r2SCAN+U run on In2UBr2Cl4 (space group C2/m) finished: energy above hull = 79 meV/atom, density = 4.07 g/cm³